DFT results

Ni5Ge3 [Cmmm]; r²SCAN (remark: metallic, and in good metals electrons carry most of the heat); K/G 3.41; longitudinal sound velocity vL 5.28 km s⁻¹; shear sound velocity 2.42 km s⁻¹; average speed of sound 2.73 km s⁻¹; Debye characteristic temperature 358 K; minimum lattice thermal conductivity 1.1 W/m·K
K2VS2F [P-3m1]; r²SCAN shifted to the HSE06 gap; calculated absorption onset relative to the band gap 0.51 eV; direct optical absorption onset E_onset at 10 μm⁻¹ 2.17 eV; linear absorption coefficient (direct transitions, 589 nm) 0.00 per μm; ideal PCE at 0.5 μm absorber thickness (direct transitions only) 13.9 %
K6SbF12 [R-3]; r²SCAN; total ms (with SOC) 1.00 μB per formula unit
KLiUSe3 [P2_1/m]; r²SCAN+rVV10; ⟨q_Bader⟩(K) 0.83 e; ⟨q_Bader⟩(Li) 0.87 e; ⟨q_Bader⟩(U) 1.97 e; ⟨q_Bader⟩(Se) -1.22 e
Sc2GaVO6 [R3]; r²SCAN+U; V quadrupolar coupling constant CQ (absolute value) 10.4 MHz; highest zero-field quadrupole resonance frequency of the V nuclei 2.22 MHz
K(H2S)(SH) [Cmc2_1]; r²SCAN+rVV10 shifted to the HSE06 gap; direct optical absorption onset E_onset at 1 μm⁻¹ 4.89 eV; calculated absorption onset relative to the band gap 0.12 eV; direct optical absorption onset E_onset at 10 μm⁻¹ 5.01 eV; linear absorption coefficient (direct transitions, 589 nm) 0.00 per μm; ideal PCE at 0.5 μm absorber thickness (direct transitions only) 0.0 %
YbPtIn2 [Cmcm]; r²SCAN; absorption cross section per unit volume of a small sphere in water from 400 to 700 nm 16 μm²/μm³; absorption cross section per unit volume of a small sphere in water from 700 to 1350 nm 6.0 μm²/μm³
HgNiF2 [Fdd2]; r²SCAN+U; splitting between the top valence band and the next same-spin band 2.83 eV
Sc2RuCu2 [I4/mmm]; r²SCAN; volume 16 Å3/atom
HfPt2Zn3 [P6/mmm]; r²SCAN (remark: metallic, and in good metals electrons carry most of the heat); K/G 2.61; longitudinal sound velocity vL 4.41 km s⁻¹; shear sound velocity 2.22 km s⁻¹; average speed of sound 2.49 km s⁻¹; Debye characteristic temperature 295 K; minimum lattice thermal conductivity 0.78 W/m·K
IrZn3 [P6_3/mmc]; r²SCAN; reflectivity at 450 nm 51 %; reflectivity at 550 nm 60 %; reflectivity at 633 nm 60 %; reflectivity at 650 nm 62 %
andremeyerite BaFe2Si2O7; r²SCAN+U; mh* along c 2.0 m_e
Sc2Ru4Ga3 [C2/m]; r²SCAN; CIE L* 76; a* 0.00; b* (CIELAB color) 1; C* 1
BaSr2Sb2 [P-3m1]; r²SCAN+rVV10; splitting of the top two valence bands 0.36 eV
CaPdZn [Pnma]; r²SCAN; avg. Bader vol. (Ca) 14.0 Å³; avg. Bader vol. (Pd) 27.3 Å³; avg. Bader vol. (Zn) 18.6 Å³
Fe5Rh [P4/mmm]; r²SCAN; Re(ε) at 633 nm 1.8; imaginary part of the dielectric constant at a wavelength of 633 nm 23